First-principles data

When the first intermediate in the aqueous cleavage of the Si-F bond of Si(OSiH3)3-F (a cluster model of fluorinated SiO2) by water (helped by H3PO4) (3 further explicit waters, etchant at 1 mol/L, associative path; at this point: adduct) is calculated with B3LYP-D4/C-PCM, the Si-F distance (bond to the leaving group) is 1.703 Å.